r2SCAN gives interstitial O in amorphous In-Zn oxide (In:Zn = 1:2) (at a site where it rests at charge 0 as a peroxide ion, with O bonded to In at 2.23 Å, In at 2.32 Å, and O bonded to In at 2.19 Å, In at 2.29 Å, In at 2.41 Å) (remark: a learned potential made the glass; not checked against measurements, and a related check on crystals missed; one site in one model) a (0/2-) charge transition level above the VBM of 0.53 eV. G0W0 from r2SCAN + r2SCAN relaxation energies gives Ag on Si's site in β-Si3N4 (space group P63/m) (remark: less sure for a partly filled d or f shell; an unsure finite-size correction; the host's gap may be too narrow; not converged with the cell's size; not checked against measurements) a (2-/3-) charge transition level above the VBM of 3.56 eV.